## orthorhombic InSbS<sub>3</sub> in Pnma, orthorhombic, N<sub>S</sub>, site 4c at 0.31 0.25 0.21
r2SCAN+rVV10 with HSE06 band edges results
PL FWHM (300 K, electron capture, initial charge 0): 0.39 eV

## hexagonal BaGeTeO<sub>6</sub> in P-6c2, hexagonal, F<sub>O</sub>
r2SCAN with HSE06 band edges results
PL band width W(300 K) for hole capture by the 0 state: 0.80 eV

## rutile MgF<sub>2</sub>, S<sub>F</sub>
r2SCAN with HSE06 band edges results
remark: further charges may be stable
PL band width W(300 K) for hole capture by the -1 state: 0.76 eV

## triclinic TiCa<sub>4</sub>N<sub>4</sub> in P-1, triclinic, O<sub>N</sub>, site 2i at 0.12 0.17 0.57
r2SCAN with HSE06 band edges results
PL band width W(300 K) for hole capture by the 0 state: 0.47 eV